Calculated properties

* PdCu$_{3}$Ga$_{3}$ (space group P6$_{3}$/m): DFT (r2SCAN) ΔE$_{f}$ -0.22 eV atom⁻¹
* Mo$_{2}$S$_{3}$Te (space group Pmm2), neutral vacant Mo site (VMo) (site 4 of 4), 24-atom supercell: DD-RSH-CAM largest local magnetic moment (spin contribution) 0.509 μ_B
* Sc$_{5}$GeS$_{5}$ (space group C2/m): hybrid DFT (HSE06) N(E) within ~0.4 eV of E$_{F}$ 0.181 states/eV per atom
* MgScZr$_{2}$ (space group P4mm), (110) surface plane, 11.1 Å thick film: DFT (r2SCAN) specific surface energy 1.40 J/m2
* Ti$_{5}$Pt$_{3}$ (space group P$\bar{4}$m2), Pt-site Cu (CuPt) (12-fold site), 1 out of 12: r²SCAN+rVV10 N(E) within ~0.4 eV of E$_{F}$ 0.798 states/eV per atom
* ScMoO$_{4}$F (space group C2/m): hybrid DFT (HSE06) ΔE$_{f}$ -2.84 eV atom⁻¹
* 1T-NbS$_{2}$ (space group P$\bar{3}$m1): optB88-vdW N(E) within ~0.4 eV of E$_{F}$ 0.540 states/eV per atom
* CdZn$_{3}$Se$_{2}$Te$_{2}$ (space group R3m), (11$\bar{2}$0) surface plane, 10.5 Å thick film: r²SCAN+D4 electron affinity 3.69 eV
* Ta2NbAl9 (space group I4/mmm), neutral Al-on-Nb antisite, 48-atom cell: hybrid DFT (HSE06) N(E) within ~0.4 eV of E$_{F}$ 0.198 states/eV per atom
* U2Pd2Sn (space group P4/mbm), (100) surface, 3.7 Å film: GAM magnetic moment per atom 1.26 μ_B/atom
* Au$_{2}$LiPO$_{4}$ (space group I$\bar{4}$): RPA@r²SCAN ΔE$_{f}$ -1.27 eV atom⁻¹
* Ag$_{3}$Cu (space group P4/nmm), (101) surface plane, 8.4 Å thick film: hybrid DFT (HSE06) WF 4.13 eV
* Mg$_{2}$Pd$_{5}$Ag$_{3}$Au$_{2}$ (space group Cm): EAM (force field) transverse sound velocity v$_{t}$ of the polycrystalline aggregate 1.639 km s⁻¹, elastic Debye temperature θ$_{D}$ 216.4 K
* MgIrAgIn (space group F$\bar{4}$3m), Ag-site Pt (PtAg), 1 out of 8: r²SCAN+SOC N(E) within ~0.4 eV of E$_{F}$ 0.383 states/eV per atom
* Hf2TaSe6, sheet: vdW-DF-cx (remark: doubtful) N(E) within ~0.4 eV of E$_{F}$ 0.396 states/eV per atom
* Nb$_{5}$Pt (space group P$\bar{1}$): hybrid DFT (HSE06) volume per atom 17.3 A^3/atom
* zincblende HgS, Hg-site vanadium, 1 out of 27: DFT (r2SCAN) (remark: doubtful: the moment doesn't fit the electron count, so bands are partly filled on this k-mesh) theoretical energy gap between occupied and unoccupied states 0.000 eV
* Zr$_{3}$Ta$_{3}$SiGe$_{2}$ (space group P$\bar{6}$): DFT-PBEsol ΔE$_{f}$ -0.61 eV atom⁻¹
* BaAgSi (space group P2$_{1}$3), Ba-site La (LaBa), 1 out of 8: DFT (r2SCAN) a 6.873 Å, ⟨d$_{NN}$⟩ (dopant site, 20-fold coordination) 3.851 Å, per-atom volume change ΔV/V$_{0}$ -1.423 %
* VMo$_{8}$ (space group I4/mmm), neutral vanadium on the Mo site (next to 8 Mo), 27-atom supercell: TASK N(E) within ~0.4 eV of E$_{F}$ 0.554 states/eV per atom
* Zr$_{3}$Ti$_{3}$CoS$_{2}$ (space group P$\bar{6}$2m): MACE-MPA-0 (machine-learned potential) ΔE$_{f}$ -0.82 eV atom⁻¹
* MnFeS$_{2}$ (space group P$\bar{4}$m2), isolated sheet, layer count 1: DFT (LDA) WF 5.25 eV
* La$_{5}$IrGa$_{2}$ (space group Pbam), (100) surface plane, 19.8 Å thick film: DFT (r2SCAN) ⟨d$_{NN}$⟩ 2.971 Å, extent of the slab's atomic coordinates along the surface normal 19.08 Å, closest atom–atom distance 2.663 Å
* Zr3GeSi (space group C2/m), neutral Zr vacancy (next to 2 Ge and 2 Si), 30-atom cell: DFT (r2SCAN) N(E) within ~0.4 eV of E$_{F}$ 0.648 states/eV per atom
* Ti3Ag (space group P4/nmm), (100) surface, 4.3 Å film: DFT (r2SCAN) (remark: doubtful: the cell's symmetry or starting geometry may have kept it from a lower structure) WF 3.54 eV
* PuNTe (space group P4/nmm), Sb substituting for Te, 25% Sb: rVV10+SOC N(E) within ~0.4 eV of E$_{F}$ 1.492 states/eV per atom, net spin magnetization integrated over the cell 14.73 μ_B, largest local magnetic moment (spin contribution) 3.936 μ_B, largest orbital moment magnitude on any atom 1.729 μ_B
* Sc$_{6}$Sb$_{5}$Te (space group C2/m): DFT-PBEsol ΔE$_{f}$ -1.04 eV atom⁻¹
* Sn$_{3}$SiGe$_{4}$ (space group Amm2), neutral Ge on the Sn site (GeSn) (next to 2 Ge and 2 Sn), relative to the pure elements, supercell of 32 atoms: DFT-PBEsol formation energy E$_{f}$ -0.20 eV
* MgGa2SiN4 (space group I-42m), Ge substituting for Ga, 1 in 10: hybrid DFT (HSE06) theoretical widest gap in the density of states around E$_{F}$ 3.975 eV, theoretical energy gap between occupied and unoccupied states 0.000 eV
* AgZnInSe$_{3}$ (space group Cm), In-site Cd (CdIn), 1 out of 6: DFT (LDA) theoretical energy gap between occupied and unoccupied states 0.000 eV
* HfTiAl$_{4}$ (space group F$\bar{4}$3m), Al-site Zn (ZnAl), 1 out of 32: DFT-PBEsol N(E) within ~0.4 eV of E$_{F}$ 0.423 states/eV per atom
* BaPtTe (space group P6$_{3}$/mmc): WC (remark: doubtful: it includes the strain energy of another functional's geometry) ΔE$_{f}$ -1.12 eV atom⁻¹